First-principles data

Compound  Case  Theory  Remark  Out-of-plane polar cation-anion offset in cation plane 2 [Å]  Out-of-plane polar cation-anion offset in cation plane 3 [Å]  Out-of-plane polar cation-anion offset in cation plane 4 [Å]  Out-of-plane polar cation-anion offset in cation plane 5 [Å]  Out-of-plane polar cation-anion offset in cation plane 6 [Å]  Out-of-plane polar cation-anion offset in cation plane 7 [Å]
a shorted capacitor of polar (Pca21) Hf0.5Zr0.5O2 (001) between Cu(111) electrodes  8 cation planes thick, ordered alloy, fcc Cu strained to fit the film, abrupt single-domain model, polarization counted from cubic fluorite, polarized from bottom to top, with one O moved from the film's outermost layer into the electrode at the bottom interface, one per 79 Å², neutral cell, planes counted from the interface that the polarization points away from  r²SCAN+rVV10  not checked against measurements; the moved atom left the layer that it was put in  0.31  0.31  0.32  0.32  0.33  0.36
a shorted capacitor of polar (Pca21) Hf0.5Zr0.5O2 (001) between Ti-ended TiN(111) electrodes  8 cation planes thick, ordered alloy, rock-salt TiN strained to fit the film, abrupt single-domain model, polarization counted from cubic fluorite, with Zr in place of all the outermost cations at its top interface, polarized away from the top interface, planes counted from the interface that the polarization points away from  r²SCAN+rVV10  not checked against measurements; the film became distorted at an interface  0.25  0.26  0.26  0.26  0.26  0.17
wurtzite Al0.67Sc0.33N(0001) capacitor with Ru(0001) electrodes under short-circuit boundary conditions  8 cation planes thick, ordered alloy with zigzag chains of the rarer cation, hcp Ru strained to fit the film, abrupt single-domain model, with 1/3 N removed for each outermost cation at its top interface, polarized away from the top interface, planes counted from the interface that the polarization points away from  r²SCAN+rVV10  not checked against measurements  0.51  0.52  0.52  0.52  0.52  0.51
MFM capacitor at V = 0 (film: Pca21 Hf0.5Zr0.5O2 (001), both electrodes: Nb (110))  8 cation planes thick, ordered alloy, bcc Nb strained to fit the film, abrupt single-domain model, polarization counted from cubic fluorite, polarized from bottom to top, with one O moved from the film's outermost layer into the electrode at the top interface, one per 79 Å², neutral cell, planes counted from the interface that the polarization points away from  r²SCAN+rVV10  not checked against measurements  0.27  0.28  0.28  0.29  0.29  0.29
MFM capacitor at V = 0 (film: Pca21 HfO2 (001), both electrodes: Mo (110))  8 cation planes thick, bcc Mo strained to fit the film, abrupt single-domain model, polarization counted from cubic fluorite, polarized from bottom to top, with one O moved from the film's outermost layer into the electrode at the bottom interface, one per 79 Å², neutral cell, planes counted from the interface that the polarization points away from  r²SCAN+rVV10  not checked against measurements  0.29  0.30  0.31  0.31  0.31  0.32